| Formula | Space group | Theory | Magnetisation [T] |
|---|---|---|---|
| GdO6RhSr3 | R-3c | r2SCAN meta-GGA | 0.52 |